Task: estimate the LC-ωPBE-D3(BJ)/SMD//B3LYP-D4 with no outer waters and a literature proton hydration energy result for the ionization equilibrium [PO2(OH)2]⁻ ⇌ H⁺ + [PO3(OH)]²⁻ in water (remark: the same calculation in ωB97M-V/SMD missed its lab check; the method's mean absolute error on like measurements is 4.1 log units).
Answer: pKa at 25 °C 13.7

Task: estimate the ωB97M-V/SMD//B3LYP-D4 with no outer waters and a literature proton hydration energy result for the ionization equilibrium [WO2(C6H6O7)(OH)]⁻ ⇌ H⁺ + [WO2(C6H5O7)(OH)]²⁻ in water (ligand, in any protonation state: citrate) (remark: this method missed its lab check; the method's mean absolute error on like measurements is 4.1 log units).
Answer: pKa at 25 °C -1.2 and standard Gibbs energy of reaction at 25 °C -6.8 kJ/mol

Q: What does PBE0-D3(BJ)/SMD//B3LYP-D4 with 12 explicit outer waters give for the aqueous equilibrium HSO3⁻ ⇌ SO3²⁻ + H⁺ (ligand, in any protonation state: sulfite) (remark: the method's mean absolute error on like measurements is 1.6 log units)?
A: The pKa at 25 °C is 5.8.

Q: What does r²SCAN-D4/SMD//B3LYP-D4 with no outer waters and a literature proton hydration energy give for the aqueous equilibrium [WO2F(OH)2(H2O)]⁻ ⇌ [WO3F(OH)]²⁻ + H2O + H⁺ (remark: the same calculation in ωB97M-V/SMD missed its lab check; the method's mean absolute error on like measurements is 4.0 log units)?
A: The pKa at 25 °C is 10.6.

Q: What does DLPNO-CCSD(T)/CBS//B3LYP-D4 plus ωB97M-V/SMD solvation with no outer waters and a literature proton hydration energy give for the aqueous equilibrium [VO(C2H5NO2)(OH)2(H2O)2]⁺ ⇌ [VO2(C2H4NO2)(H2O)] + 2 H2O + H⁺ (ligand, in any protonation state: glycinate) (remark: the same calculation in ωB97M-V/SMD missed its lab check; the method's mean absolute error on like measurements is 4.4 log units)?
A: The pKa at 25 °C is -8.4.

Q: What does PBE0-D3(BJ)/SMD//B3LYP-D4 with no outer waters and a literature proton hydration energy give for the acid dissociation [Co(SO4)(H2O)5] ⇌ [Co(SO4)(OH)(H2O)4]⁻ + H⁺ in water (ligand, in any protonation state: sulfate) (remark: the same calculation in ωB97M-V/SMD missed its lab check; the method's mean absolute error on like measurements is 4.1 log units)?
A: The pKa at 25 °C is 13.3.

Q: What does ωB97M-V/SMD//B3LYP-D4 with 12 explicit outer waters plus a DLPNO-CCSD(T) correction found without them give for [Co(C2H3N3)(H2O)5]³⁺(aq) ⇌ [Co(C2H3N3)(OH)(H2O)4]²⁺(aq) + H⁺(aq) (ligand, in any protonation state: 1,2,4-triazole) (remark: the same calculation in ωB97M-V/SMD missed its lab check; the method's mean absolute error on like measurements is 1.9 log units)?
A: The pKa at 25 °C is 1.7.

Task: estimate the ωB97M-V/SMD//B3LYP-D4 with no outer waters and a literature proton hydration energy result for the proton dissociation step [CoCl(H2O)5]^2+ <=> [CoCl(OH)(H2O)4]^+ + H^+ in water (remark: this method missed its lab check; the method's mean absolute error on like measurements is 4.1 log units; a closed shell was kept, though an open one is lower; a species may have a lower form).
Answer: pKa at 25 °C -3.5 and standard Gibbs energy of reaction at 25 °C -20.1 kJ/mol

Task: estimate the PBE0-D3(BJ)/SMD//B3LYP-D4 with no outer waters and a literature proton hydration energy result for the proton dissociation step [Co(C3H4N2)(H2O)5]^2+ <=> [Co(C3H4N2)(OH)(H2O)4]^+ + H^+ in water (ligand, in any protonation state: pyrazole) (remark: the same calculation in ωB97M-V/SMD missed its lab check; the method's mean absolute error on like measurements is 4.1 log units).
Answer: pKa at 25 °C 10.9

Task: estimate the PBE0-D3(BJ)/SMD//B3LYP-D4 with 12 explicit outer waters result for the dissociation equilibrium [Co(NH3)3(H2O)3]²⁺ ⇄ H⁺ + [Co(NH3)3(OH)]⁺ + 2 H2O in aqueous medium (remark: the same calculation in ωB97M-V/SMD missed its lab check; the method's mean absolute error on like measurements is 2.2 log units).
Answer: pKa at 25 °C 7.9

Q: What does r²SCAN-D4/SMD//B3LYP-D4 with 12 explicit outer waters give for the ionization equilibrium [NiF3(H2O)3]⁻ ⇌ H⁺ + [NiF3(OH)(H2O)2]²⁻ in water (remark: the same calculation in ωB97M-V/SMD missed its lab check; the method's mean absolute error on like measurements is 2.6 log units; a species may have a lower form)?
A: The pKa at 25 °C is 10.2.

Q: What does PBE0-D3(BJ)/SMD//B3LYP-D4 with no outer waters and a literature proton hydration energy give for the reaction [Pt(OH)3(H2O)3]⁺(aq) ⇌ [Pt(OH)4(H2O)2](aq) + H⁺(aq) (remark: the same calculation in ωB97M-V/SMD missed its lab check; the method's mean absolute error on like measurements is 4.1 log units)?
A: The pKa at 25 °C is 2.8.

Task: estimate the ωB97M-V/SMD//B3LYP-D4 with no outer waters and a literature proton hydration energy result for the acid dissociation [SeO(OH)2] ⇌ [SeO2(OH)]⁻ + H⁺ in water (remark: this method missed its lab check; the method's mean absolute error on like measurements is 4.1 log units).
Answer: pKa at 25 °C 3.9 and standard Gibbs energy of reaction at 25 °C 22.0 kJ/mol

Q: What does r²SCAN-D4/SMD//B3LYP-D4 with 12 explicit outer waters give for the equilibrium [Al(C10H12N2O8)]⁻(aq) + H2O ⇌ [Al(C10H12N2O8)(OH)]²⁻(aq) + H⁺(aq) (ligand, in any protonation state: ethylenediaminetetraacetate) (remark: the same calculation in ωB97M-V/SMD missed its lab check; the method's mean absolute error on like measurements is 2.6 log units)?
A: The pKa at 25 °C is 4.7.

Task: estimate the ωB97M-V/SMD//B3LYP-D4 with 12 explicit outer waters result for the equilibrium [SbCl3(OH)]⁻(aq) + H2O ⇌ [SbCl3(OH)2]²⁻(aq) + H⁺(aq) (remark: this method missed its lab check; the method's mean absolute error on like measurements is 1.6 log units; a species often fell apart among outer waters).
Answer: pKa at 25 °C 1.2 and standard Gibbs energy of reaction at 25 °C 6.9 kJ/mol

Q: What does DLPNO-CCSD(T)/CBS//B3LYP-D4 plus ωB97M-V/SMD solvation with no outer waters and a literature proton hydration energy give for the aqueous equilibrium [VOF(OH)2] ⇌ [VO2F(OH)]⁻ + H⁺ (remark: the same calculation in ωB97M-V/SMD missed its lab check; the method's mean absolute error on like measurements is 4.4 log units; a large T1 diagnostic)?
A: The pKa at 25 °C is -2.5.

Q: What does r²SCAN-D4/SMD//B3LYP-D4 with 12 explicit outer waters give for the dissociation of [Ag(NH2OH)(H2O)2]⁺ into [Ag(NH2OH)(OH)], H2O and H⁺ in water (ligand, in any protonation state: hydroxylamine) (remark: the same calculation in ωB97M-V/SMD missed its lab check; the method's mean absolute error on like measurements is 2.6 log units)?
A: The pKa at 25 °C is 5.5.

Q: What does PBE0-D3(BJ)/SMD//B3LYP-D4 with 12 explicit outer waters give for the acid dissociation [CdCl2(H2O)4] ⇌ [CdCl2(OH)(H2O)2]⁻ + H2O + H⁺ in aqueous solution (remark: the same calculation in ωB97M-V/SMD missed its lab check; the method's mean absolute error on like measurements is 2.2 log units)?
A: The pKa at 25 °C is 6.2.

Q: What does ωB97M-V/C-PCM//B3LYP-D4 with no outer waters and a literature proton hydration energy give for [Mn(H2O)6]³⁺(aq) ⇌ [Mn(OH)(H2O)5]²⁺(aq) + H⁺(aq) (remark: the same calculation in ωB97M-V/SMD missed its lab check)?
A: The pKa at 25 °C is -22.7.

Q: What does ωB97M-V/C-PCM//B3LYP-D4 with no outer waters and a literature proton hydration energy give for the dissociation of [Fe(C4H4O6)(H2O)4]⁺ into [Fe(C4H3O6)(H2O)3], H2O and H⁺ in water (ligand, in any protonation state: L-tartrate) (remark: the same calculation in ωB97M-V/SMD missed its lab check)?
A: The pKa at 25 °C is -2.7.

Q: What does ωB97M-V/SMD//B3LYP-D4 with 12 explicit outer waters plus a DLPNO-CCSD(T) correction found without them give for the aqueous equilibrium C6H8O7 ⇌ C6H7O7⁻ + H⁺ (ligand, in any protonation state: citrate) (remark: the method's mean absolute error on like measurements is 1.0 log units)?
A: The pKa at 25 °C is 3.4.

Task: estimate the PBE0-D3(BJ)/SMD//B3LYP-D4 with no outer waters and a literature proton hydration energy result for the ionization equilibrium [Ta(O2)(OH)4(H2O)]⁻ ⇌ H⁺ + [Ta(O2)(OH)5]²⁻ in water (ligand, in any protonation state: peroxide) (remark: the same calculation in ωB97M-V/SMD missed its lab check; the method's mean absolute error on like measurements is 4.1 log units).
Answer: pKa at 25 °C 10.9

Q: What does PBE0-D3(BJ)/SMD//B3LYP-D4 with no outer waters and a literature proton hydration energy give for the aqueous equilibrium [Mn(NH3)(H2O)5]³⁺ ⇌ [Mn(NH3)(OH)(H2O)4]²⁺ + H⁺ (remark: the same calculation in ωB97M-V/SMD missed its lab check; the method's mean absolute error on like measurements is 4.1 log units)?
A: The pKa at 25 °C is -7.3.

Q: What does ωB97M-V/SMD//B3LYP-D4 with 12 explicit outer waters give for the aqueous equilibrium [NbO(C2O4)(OH)(H2O)2] ⇌ [NbO(C2O4)(OH)2(H2O)]⁻ + H⁺ (ligand, in any protonation state: oxalate) (remark: this method missed its lab check; the method's mean absolute error on like measurements is 1.6 log units)?
A: The pKa at 25 °C is 0.0 and the standard Gibbs energy of reaction at 25 °C is -0.1 kJ/mol.

Q: What does DLPNO-CCSD(T)/CBS//B3LYP-D4 plus ωB97M-V/SMD solvation with no outer waters and a literature proton hydration energy give for [Al(H2O)6]³⁺(aq) ⇌ [Al(OH)(H2O)5]²⁺(aq) + H⁺(aq) (remark: the same calculation in ωB97M-V/SMD missed its lab check; the method's mean absolute error on like measurements is 4.4 log units)?
A: The pKa at 25 °C is -0.8.

Task: estimate the ωB97M-V/SMD//B3LYP-D4 with 12 explicit outer waters plus a DLPNO-CCSD(T) correction found without them result for the reaction [VO(C2HO4)(OH)(H2O)2]⁺(aq) ⇌ [VO(C2O4)(OH)(H2O)2](aq) + H⁺(aq) (ligand, in any protonation state: oxalate) (remark: the same calculation in ωB97M-V/SMD missed its lab check; the method's mean absolute error on like measurements is 1.9 log units; a species often fell apart among outer waters).
Answer: pKa at 25 °C -4.6

Task: estimate the r²SCAN-D4/SMD//B3LYP-D4 with 12 explicit outer waters result for the aqueous equilibrium C4H14N3⁺ ⇌ C4H13N3 + H⁺ (ligand, in any protonation state: diethylenetriamine) (remark: the method's mean absolute error on like measurements is 2.0 log units).
Answer: pKa at 25 °C 7.5

Task: estimate the r²SCAN-D4/SMD//B3LYP-D4 with 12 explicit outer waters result for the acid dissociation [Si(C6H5O2)(OH)3] ⇌ [Si(C6H4O2)(OH)3]⁻ + H⁺ in water (ligand, in any protonation state: catecholate) (remark: the same calculation in ωB97M-V/SMD missed its lab check; the method's mean absolute error on like measurements is 2.6 log units).
Answer: pKa at 25 °C 2.9

Q: What does r²SCAN-D4/SMD//B3LYP-D4 with 12 explicit outer waters give for the aqueous equilibrium C6H5O7³⁻ ⇌ C6H4O7⁴⁻ + H⁺ (ligand, in any protonation state: citrate) (remark: the method's mean absolute error on like measurements is 2.0 log units)?
A: The pKa at 25 °C is 16.6.

Task: estimate the r²SCAN-D4/SMD//B3LYP-D4 with no outer waters and a literature proton hydration energy result for the reaction [FeF2(H2O)4]⁺(aq) ⇌ [FeF2(OH)(H2O)3](aq) + H⁺(aq) (remark: the same calculation in ωB97M-V/SMD missed its lab check; the method's mean absolute error on like measurements is 4.0 log units).
Answer: pKa at 25 °C 2.6

Q: What does ωB97M-V/C-PCM//B3LYP-D4 with no outer waters and a literature proton hydration energy give for the acid dissociation [Zn(C2H6O7P2)(H2O)4] ⇌ [Zn(C2H5O7P2)(H2O)4]⁻ + H⁺ in water (ligand, in any protonation state: 1-hydroxyethane-1,1-diphosphonate) (remark: the same calculation in ωB97M-V/SMD missed its lab check)?
A: The pKa at 25 °C is 3.7.

Q: What does PBE0-D3(BJ)/SMD//B3LYP-D4 with 12 explicit outer waters give for the reaction [Al(OH)2(H2O)3]⁺(aq) ⇌ [Al(OH)3(H2O)2](aq) + H⁺(aq) (remark: the same calculation in ωB97M-V/SMD missed its lab check; the method's mean absolute error on like measurements is 2.2 log units)?
A: The pKa at 25 °C is 5.0.